First-principles data

Compound  System  Functional  Remark  E^f (q = +2) [eV]
silicon vacancy (V_Si) in the vicinity of the Si(001)-HfO2 interface  3.1 Å into the Si from interface 1, the upper (001) face of Si against HfO2, at a site bonded to 4 Si, Fermi level at the VBM of Si, against Si  r²SCAN  one site in one model; includes a wider rearrangement of the stack; not converged with the cell's size; not checked against measurements  2.48